First-principles data

TASK run on Ir₂BiSbSe₂ (space group P2₁) finished: strong-absorption edge at α = 10 × 10⁴ cm⁻¹ = 1.835 eV, reflectance (589 nm) = 48.48 %, optical constant n at 589 nm = 5.333, optical extinction coefficient at a wavelength of 589 nm = 1.138, optical constant n at 193 nm = 1.883, optical extinction coefficient at a wavelength of 193 nm = 2.364
PBEsol run on Ra₂NaAg₃Si₂S₈ (space group P2) finished: strong-absorption edge at α = 10 × 10⁴ cm⁻¹ = 2.880 eV, reflectance (589 nm) = 22.45 %, optical constant n at 589 nm = 2.801, optical extinction coefficient at a wavelength of 589 nm = 0.012, optical constant n at 193 nm = 2.235, optical extinction coefficient at a wavelength of 193 nm = 1.672
r2SCAN0 run on Na₄La₂TcReN₈ (space group C2) finished: strong-absorption edge at α = 10 × 10⁴ cm⁻¹ = 3.708 eV, reflectance (589 nm) = 17.51 %, optical constant n at 589 nm = 2.439, optical extinction coefficient at a wavelength of 589 nm = 0.000, optical constant n at 193 nm = 2.090, optical extinction coefficient at a wavelength of 193 nm = 1.225
HSE06 run on ordered Ga₀.₂Al₀.₈As₀.₄Sb₀.₆ (space group Cm) finished: strong-absorption edge at α = 10 × 10⁴ cm⁻¹ = 2.567 eV, reflectance (589 nm) = 32.27 %, optical constant n at 589 nm = 3.626, optical extinction coefficient at a wavelength of 589 nm = 0.121, optical constant n at 193 nm = 1.139, optical extinction coefficient at a wavelength of 193 nm = 2.577